DFT results

compound & system & functional & remark & result \\
\hline
fluorine-passivated Si(100)-2×1 surface with one fluorine atom on each dimer atom & etch step (*Si)2(*SiF)SiF → the surface without it + SiF2(g) (SiF2 leaving, with its neighbour's F; biaxially strained by -2%), in-plane cell area of 1.14 nm² & HSE06-D3(BJ)//r2SCAN+rVV10 & its k-points omit Γ, so the gap may be too wide & calculated Eg of the thin slab before reaction, surface states included 1.87 eV; HOMO level of the slab before the etch step (E_vac = 0) -6.96 eV; pre-reaction lowest unoccupied energy level of the slab with respect to vacuum -5.09 eV \\
β-Si3N4(0001) slab covered with 6.0 F/nm² and 6.0 NH/nm² & etch step (*N)2SiF2 + HF(g) + HF(g) → (*N)SiF3 + *NH + HF(g) (HF breaking the Si-N back bond, with a second HF as the proton's relay; once the site has reacted with 1 HF; the site also has a dative bond to *NH2), in-plane cell area of 1.50 nm² & HSE06-D3(BJ)//r2SCAN+rVV10 & one edge is a state of the slab's back & calculated Eg of the thin slab before reaction, surface states included 5.00 eV; HOMO level of the slab before the etch step (E_vac = 0) -7.13 eV; pre-reaction lowest unoccupied energy level of the slab with respect to vacuum -2.13 eV \\
iodine-passivated Ge(100)-2×1 surface with one iodine atom on each dimer atom & etch step (*Ge)2(*GeI)GeI + HI(g) → (*Ge)(*GeI)GeI2 + *GeH (HI breaking the Ge-Ge back bond), in-plane cell area of 1.28 nm² & HSE06-D3(BJ)//r2SCAN+rVV10 & its k-points omit Γ, so the gap may be too wide & calculated Eg of the thin slab before reaction, surface states included 1.51 eV; HOMO level of the slab before the etch step (E_vac = 0) -5.81 eV; pre-reaction lowest unoccupied energy level of the slab with respect to vacuum -4.30 eV; calculated transition-state bandgap of the thin slab with surface states 0.92 eV; calculated thin-slab band gap including surface states with the products adsorbed 1.40 eV \\
α-cristobalite SiO2(101) slab with 4.9 single Si–OH groups per square nanometer of surface & reaction O-AlMeCl* + H → O-AlCl(CH2)* + H2 (hydrogen abstraction by a radical; following O-H* + AlMe2Cl → O-AlMeCl* + CH4; the grafted Al is bonded to one O and one OH of the surface), simulation cell of area 1.63 nm² & HSE06-D3(BJ)//r2SCAN+rVV10 & - & calculated thin-slab Eg including surface states prior to reaction 6.39 eV; E_HOMO (slab, vs. vacuum, before reaction) -7.99 eV; lowest unoccupied energy level of the starting slab with respect to vacuum -1.60 eV; calculated transition-state bandgap of the thin slab with surface states included 3.08 eV; calculated band gap of the thin slab after the reaction step (surface states included, any gas-phase product removed) 3.88 eV; ε_HOMO of the product slab relative to the vacuum level after removal of any volatile product -6.60 eV \\